[HSE06] Ge3As2Te6 [R-3m]: calculated energy gap = 0.41 eV
[AFQMC on cohesion (against r2SCAN)] lead aluminate [No. 40]: AFQMC correction to the cohesive energy = 0.03 eV per atom
[PBEsol] gadolinium zinc aluminum germanide GdZnAlGe2 [No. 156]: E_form = -0.47 eV per atom
[r2SCAN+U] V2O3 [C2/c] (remark: the magnetic order is undecided): largest local moment = 1.46 μB, saturation magnetization = 0.00 T [experiment: ordered moment = 1.2 μB (monoclinic, for V, antiferromagnetic phase)]
[PBEsol] (111)-oriented CsCl-type TiBe surface: work function = 3.97 eV
[r2SCAN] LiSi2P3 [Cmc21], (110) surface: surface energy σ = 0.67 J/m^2
[r2SCAN] Ag2HgSnSeS3 [No. 8]: high-frequency dielectric constant ε_∞ (r2SCAN) = 9.66
[the RPA on formation and cohesion (on r2SCAN's orbitals)] yttrium palladium oxide YPd2O4 [No. 88]: RPA atomization energy per atom = 4.82 eV per atom, E_f (RPA) = -1.79 eV per atom